First-principles data

| formula | space group | system | method | result | experiment |
|---|---|---|---|---|---|
| LiAlO2 | Pna21 | - | G0W0 with the Bethe-Salpeter equation (from r2SCAN) | energy of the lowest direct exciton by G0W0 and the Bethe-Salpeter equation 7.86 eV; computed binding energy of the exciton that the optical gap counts 0.94 eV | - |
| Ca4Ni3C5 | C2/m | - | DFT (r2SCAN) | shear modulus 35 GPa; Young's modulus 94 GPa | - |
| Zn5Se4S | R3m | - | G0W0@r2SCAN (with r2SCAN's spin-orbit coupling added) | computed least direct gap by G0W0 with spin-orbit coupling 2.69 eV; computed excess of the least direct gap over the band gap by G0W0 with spin-orbit coupling 0.00 eV | - |
| Zr2NiAl3 | R-3m | - | DFT (PBEsol) | shear modulus 81 GPa; Young's modulus 202 GPa | - |
| BaSn3S4 | Pm | - | AFQMC on cohesion (with the RPA's size correction) | cohesive energy by AFQMC 4.01 eV per atom; share of the cohesive energy that comes from correlation 45 % | - |
| Lu2Sn2O7 | Fd-3m | - | DFT (r2SCAN) | volume 12.4 Å³/atom | - |
| TiRu3Be8 | P3m1 | compare: mixture | DFT (PBEsol) | band gap in PBEsol 0.00 eV | - |
| SrMgF4 | Cmc21 | - | DFT (r2SCAN) | density 3.92 g/cm³; energy above competing phases 18 meV/atom; cohesive energy 5.19 eV/atom | SrMgF4 (Cmcm): density 3.9 g/cm³ (X-ray density, X-ray powder diffraction) |
| YPd2B | P6222 | (11-22) slab | DFT (r2SCAN) | surface energy 1.73 J/m2 | - |
| K3Cr11S18 | C2/m | - | DFT (r2SCAN) | volume 18.9 Å³/atom | - |
| SbAsS3 | Pnma | (201) slab | r2SCAN+rVV10 | surface energy 0.28 J/m2 | - |
| ZrCuAl | Imma | - | DFT (r2SCAN) | density 6.20 g/cm³; energy above competing phases 17 meV/atom; cohesive energy 4.85 eV/atom; states at Fermi level 0.51 per eV per atom | - |